First-principles data

crystal	method	result
Cmc2$_1$ Si$_2$N$_2$O(010) on P3$_1$21 GaAsO$_4$(0001)	r2SCAN+rVV10 with HSE06 band edges	valence band discontinuity ΔE$_v$ (positive if higher in Si$_2$N$_2$O) 1.67 eV; conduction band discontinuity ΔE$_c$ (positive if higher in Si$_2$N$_2$O) 3.01 eV
I-42d CuAlS$_2$(110) on I-42d CuGaS$_2$(110)	hybrid DFT (HSE06)	valence band discontinuity ΔE$_v$ (positive if higher in CuAlS$_2$) -0.24 eV
I-43d Bi4Ge3O12(110) on Pm-3m LaAlO3(110)	r2SCAN+rVV10 with HSE06 band edges	valence band discontinuity ΔE$_v$ (positive if higher in Bi$_4$Ge$_3$O$_{12}$) -0.67 eV
F-43m BP(110) on Pm-3m SrTiO$_3$(110)	r2SCAN+rVV10 with HSE06 band edges	valence band discontinuity ΔE$_v$ (positive if higher in BP) 2.76 eV; conduction band discontinuity ΔE$_c$ (positive if higher in BP) 1.38 eV